[RPBE] Mo vacancy on Al-terminated C2/m Al8Mo3(100), ideally cleaved surface, lowest-energy termination, cell angle β = 101° (remark: the same calculation in r2SCAN missed its lab check on pure metals' adatoms; a lower path may exist; uses lower magnetic states in which it wasn't relaxed): migration barrier (along [0-10]) = 2.16 eV, activation energy of diffusion, formation plus migration (along [0-10], stoichiometric crystal at 300 °C) = 2.65 eV
[r²SCAN on r²SCAN+rVV10 geometries] InP(100)-(2×2), ending in P dimers with one H each: electronic dielectric constant (in the middle of a thin slab, along its normal) = 9.8
[r²SCAN+rVV10] isolated Ru atom on defective free-standing ML 1H-MoTe2 (one V_Te, upper Te sublayer), saddle-point geometry for through-sheet diffusion: height above the sheet's mid-plane = -2.52 Å, Bader charge of Ru = -0.20 e, Hirshfeld moment of Ru = 0.55 μB, net spin moment = 0 μB, shortest Ru-Te distance = 2.45 Å, shortest Ru-Mo distance = 2.62 Å
[ωB97X-D3(BJ)] gaseous InOF⁻, doublet, anion of: fluorooxoindium: In-O distance = 1.964 Å, In-F distance = 2.073 Å, F-In-O angle = 118 degrees
[r2SCAN meta-GGA] RhSi [Pnma, no. 62], freestanding NW (wire axis ∥ [010], D = 0.75 nm), 10 atoms/cell, cell formula Rh5Si5, 300 K, I ∥ wire axis (remark: not checked against measurements; magnetic here, unlike the bulk, perhaps spuriously; functionals differ widely on its moments; its moments gain little, and may vanish with more k-points): ballistic conductance (Fermi level shifted by -0.2 eV) = 3.05 G₀, ballistic conductance (Fermi level shifted by -0.1 eV) = 3.13 G₀, ballistic conductance (Fermi level shifted by +0.1 eV) = 3.71 G₀, ballistic conductance (Fermi level shifted by +0.2 eV) = 3.67 G₀
[RPBE//r²SCAN+rVV10] ZrF4 in the amorphous phase, reaction Zr* + F* + Sn(acac)2(g) → Zr(acac)* + SnF(acac)(g) at a top Zr atom (originally bonded to 6 F), lateral cell area of 1.39 nm² (remark: not checked against measurements; one site of one small amorphous model): reaction energy of the ligand's uptake = -0.26 eV
[r²SCAN with HSE06 band edges + a hydrogenic model with r²SCAN's band mass] AlAs, S-on-As substitution (remark: this method missed its lab check): transition level above valence band (+1/0) = 2.05 eV, transition level below conduction band (+1/0) = 0.04 eV
[PBE0-D3(BJ)/SMD//B3LYP-D4 with 12 explicit outer waters] dissociation of [Ag(C3H4N2)(H2O)2]⁺ into [Ag(C3H4N2)(OH)], H2O and H⁺ in water, ligand, in any protonation state: pyrazole (remark: the same calculation in ωB97M-V/SMD missed its lab check; the method's mean absolute error on like measurements is 2.2 log units): pKa at 25 °C = 7.3
[r2SCAN meta-GGA] a-In–Ga–Zn–O with cation ratio In:Ga:Zn = 2:3:1, O atom (bonded to 2 In and 2 Ga; 3.81 Å from the defect) at an O vacancy holding one H (charge -1; as H on metal; the missing O was bonded to 2 In and 1 Ga; nearest metals Ga at 1.8 Å, In at 2.2 Å, In at 2.2 Å, Ga at 3.4 Å and In at 3.5 Å) (remark: such values missed their lab check; a learned potential made the glass; it may ionize in a larger cell; metals trap two of the electrons, and in HSE06 such forms are almost never as stable as charge +1; includes a lasting rearrangement of the glass; the sign means little, as η is near 1): quadrupole coupling C_Q of ¹⁷O = 2.35 MHz, field-gradient asymmetry η = 0.90
[harmonic transition-state theory on RPBE//rev-vdW-DF2] surface step CH2CN* + O* → CHCN* + OH* on the (111) face of copper: log10 of the forward rate constant in s⁻¹ (200 °C, per site at unit coverages) = 3.8, log10 of the forward rate constant in s⁻¹ (300 °C, per site at unit coverages) = 5.4, log10 of the forward rate constant in s⁻¹ (400 °C, per site at unit coverages) = 6.5, log10 of the backward rate constant in s⁻¹ (300 °C, per site at unit coverages) = 7.5
[r²SCAN ΔSCF on r²SCAN+rVV10 geometries] a-Al2O3 (7.2 F/nm²), surface Al atom (bonded to F and 4 O, and to O of the adsorbate; 1.7 Å below the adsorbate-free surface's top heavy atom) beside intact adsorbed H2O, coverage = 0.90/nm2 (remark: its lab check passed, but had no case like this; one small patch, and a learned potential made the glass; the surface is metastable, as it has a lower form; a bond of the surface opens): core-level Al 2p3/2 binding-energy shift (relative to the substrate's own line) = 0.75 eV, initial-state part of the Al 2p3/2 shift (relative to the substrate's own line) = 0.49 eV, final-state (screening) part of the Al 2p3/2 shift (relative to the substrate's own line) = 0.26 eV
[r²SCAN on HSE06 geometries] quartz (SiO2) [P3221, no. 154], C-Ga pair (C_O–Ga_Si), charge 0, spin 1/2, about C1 symmetry, nucleus: O with 2 Si at 1.60 to 1.61 Å, 2.86 Å from the atom with the most spin (remark: in a test radical the isotropic part was over 25% off the all-electron value): isotropic ¹⁷O hyperfine coupling a = -11.4 MHz, axial ¹⁷O hyperfine coupling b (A∥ = a + 2b) = -2.41 MHz
[r²SCAN ΔSCF on r²SCAN+rVV10 geometries] 0.25 ML O(hcp)/Ru(0001)-(2×2), C atom (in C6H6Mo; bonded to H, 2 C and Mo; one of 6 alike) of reacted Mo(C6H6)2 (split into C6H6Mo (on O and Ru) and C6H6 (with no bond to the surface)), coverage = 0.99/nm2 (remark: its lab check passed, but had no case like this; other products may be lower): core-level C 1s binding energy (from the Fermi level, calibrated to one measured line) = 284.55 eV
[optB88-vdW//rev-vdW-DF2] CH3CH(CH3)NCH* → CH3CH(CH2)NCH* + H* on Al/Co-terminated CoAl(110) (remark: the same calculation in rev-vdW-DF2 missed its lab check): activation barrier from the adsorbed reactant = 1.02 eV
[B2GP-PLYP-D3(BJ)//ωB97X-D3(BJ)] gaseous AlCl2(NMe3), name: dichloro(trimethylamine)aluminium (remark: not checked against measurements): vertical ionization energy = 6.96 eV, adiabatic ionization energy = 5.74 eV, vertical electron affinity = 0.41 eV, adiabatic electron affinity = 1.16 eV, anion vertical detachment energy = 2.18 eV
[B2GP-PLYP-D3(BJ)//ωB97X-D3(BJ)] gaseous Ir(acac)(chd), name: (acetylacetonato)(1,3-cyclohexadiene)iridium (remark: not checked against measurements): vertical ionization energy = 7.24 eV, adiabatic ionization energy = 7.07 eV, adiabatic electron affinity = 0.03 eV, anion vertical detachment energy = 0.23 eV
[CCSD(T)//ωB97X-D3(BJ)] gas-phase dissociative ionization e⁻ + RhMe(CO)2 → RhMe(CO)⁺ + CO + 2 e⁻ (remark: not checked against measurements): thermochemical threshold energy at 0 K = 9.34 eV
[PBEsol on HSE06 geometries] amorphous Al2O3 on an amorphous InGaZn4O7 substrate, O vacancy (charge 0; 5.1 Å into the amorphous Al2O3 from the interface; nearest its centre are Al at 1.4 Å, Al at 1.7 Å and Al at 1.7 Å) in a stack (remark: atoms' shifts narrowly missed their lab check; one small model of the interface): initial-state Al 2p binding-energy shift caused by the defect (one atom 3.4 Å from the defect's centre) = 0.22 eV, initial-state O 1s binding-energy shift caused by the defect (one atom 3.6 Å from the defect's centre) = 0.09 eV, initial-state Al 2p binding-energy shift caused by the defect (one atom 3.6 Å from the defect's centre) = 0.07 eV, initial-state O 1s binding-energy shift caused by the defect (mean over 2 atoms 3.7 Å from the defect's centre) = 0.08 eV
[harmonic transition-state theory on optB88-vdW//rev-vdW-DF2] Rh(111): cyclo[CH2CH2CH2CH2CH2CH2CH2CH2]* → cyclo[CH2CH2CH2CH2CH2CH2CH2CH]* + H* (remark: the same calculation in rev-vdW-DF2 missed its lab check on barriers): log10 of the forward rate constant in s⁻¹ (200 °C) = 6.0, log10 of the forward rate constant in s⁻¹ (300 °C) = 7.2, log10 of the forward rate constant in s⁻¹ (400 °C) = 8.1, log10 of the backward rate constant in s⁻¹ (300 °C, per site at unit coverages) = 8.6, log10 of the reaction probability per collision from the gas (300 °C) = -0.7
[PBEsol ΔSCF on r²SCAN geometries] TiN(001)/a-HfO2/TiN(001) stack with 5.2 extra O atoms per nm², Hf atom (bonded to 7 O at 2.07 to 2.36 Å; 2.9 Å from the defect's centre; 2.7 Å into the amorphous HfO2 from the electrode's outer plane) at O on N's site (in the electrode's outer plane) in a stack (remark: atoms' shifts narrowly missed their lab check; one small model of the interface; the stack has a lower, rebuilt form; the shift's zero is unsure by a few tenths of an eV; the frozen core made Hf's shifts 21% too large in test molecules): core-level Hf 4f binding-energy shift (relative to the mean line 3 to 5.5 Å from the metal in the amorphous HfO2 without the defect) = 0.26 eV, initial-state part of the Hf 4f shift (relative to the mean line 3 to 5.5 Å from the metal in the amorphous HfO2 without the defect) = 0.46 eV, final-state (screening) part of the Hf 4f shift (relative to the mean line 3 to 5.5 Å from the metal in the amorphous HfO2 without the defect) = -0.20 eV
[DD-PBE0] O_i defect in amorphous In-Ga-Zn oxide, cation ratio In:Ga:Zn = 1:1:2, site relaxing to an O–O peroxide dimer in the 0 charge state, with two Ga neighbors at 1.89 and 1.97 Å on one end, Zn at 2.10 Å and In at 2.14 Å on the other (remark: a learned potential made the glass; not checked against measurements, and a related check on crystals missed; a single hole may be bound too weakly; one site in one model; includes a lasting rearrangement of the glass): effective correlation energy U = -0.67 eV
[r2SCAN meta-GGA] ordered Hf0.5Zr0.5O2 [Cmmm, no. 65], Ti-on-Hf substitution (remark: the spin is unsure): unpaired electrons (charge 0) = 0.0, unpaired electrons (charge -1) = 1, unpaired electrons (charge -2) = 2, local moment on the Ti atom (charge -1, in its PAW sphere) = 0.88 μB, local moment on the Ti atom (charge -2, in its PAW sphere) = 1.42 μB
[B2GP-PLYP-D3(BJ)//ωB97X-D3(BJ)] the gas-phase dissociative electron attachment e⁻ + PH(SiH3) → PH⁻ + SiH3 (remark: not checked against measurements): thermochemical threshold energy at 0 K = 1.88 eV
[r²SCAN+rVV10] TiN(100) (clean surface), MoO2Cl2 adsorbed on a full inhibitor layer of hexanethiol (bound by HexSH → C6H13S* + ½ H2; 5.6 per nm²), lateral cell area: 1.78 nm² (remark: not checked against measurements; its electronic state is in doubt): molecular adsorption energy (negative if bound) = -0.36 eV
[B2GP-PLYP-D3(BJ)//ωB97X-D3(BJ)] gaseous Sn(tBu)⁻, triplet, anion of: (tert-butyl)tin (remark: the singlet is spin-contaminated, so the true gap is probably about twice this): electronic energy of the singlet relative to the triplet = 0.22 eV
[PBE0-D3(BJ)//ωB97X-D3(BJ)] the gas-phase dissociative ionization e⁻ + TaCl4(SMe) → TaCl4⁺ + SMe + 2 e⁻ (remark: not checked against measurements): thermochemical threshold energy at 0 K = 9.87 eV
[DFT (PBEsol)] wurtzite-type AlN with lithium substituted on 4.17% and silicon on 8.33% of the cation sites, fully relaxed, single Al42Si4Li2N48 SQS (remark: the same calculation in r2SCAN+rVV10 missed its lab check): optical permittivity perpendicular to c = 4.56, optical permittivity along c = 4.79
[ωB97M-V//ωB97X-D3(BJ)] gas-phase dissociation ZnEt(NHMe)⁻ → Zn(NHMe)⁻ + C2H5 (remark: not checked against measurements; the ion is at best metastable): dissociation energy at 0 K = 1.32 eV
[HSE06 ΔSCF on r²SCAN geometries] AlN, H-N pair (H_i–N_i), charge 0, atom: N with 1 H at 1.03 Å, 1 N at 1.46 Å and 2 Al at 1.81 to 1.87 Å, part of the defect (remark: such values missed their lab check): core-level N 1s binding-energy shift (relative to the perfect crystal) = 1.68 eV
[r²SCAN+rVV10//rev-vdW-DF2] the reaction Al(C2H5)3* → Al(C2H5)2* + C2H5* on Al-terminated RuAl(100) precovered with 22.3 Ru per nm², 1.07 nm² cell (remark: the same calculation in rev-vdW-DF2 missed its lab check on clean surfaces' barriers; the program warned about an electronic state; the layer is metastable; no saddle, as the path falls straight to the products; a reactant or product has no intact minimum; further bonds break past the saddle): energy of the proposed path's top relative to the gas-phase reactant = -4.43 eV
[rev-vdW-DF2] solid In(CH2tBu)2(acac) (CH2tBu has SMILES CC(C)(C)[CH2-]), P-1 molecular crystal with 2 formula units in the primitive unit cell (remark: this method missed its lab check on differences between like compounds; probably too high, as the crystal has no thermal expansion or disorder): sublimation entropy at 298 K and 1 bar = 256 J/(mol K)
[ωB97M-V/SMD//B3LYP-D4] Si–Si bond-breaking reaction of F⁻ with SiH(GeH3)2-SiH3, a cluster model for SiGe, in water, 3 extra explicit H2O, [etchant] = 1 M, associative pathway (remark: this method missed its lab check; no saddle was found, so a constrained structure stands in for it): electronic energy of the second transition state relative to the separated reactants (Si-Si breaks) = 40.2 kJ/mol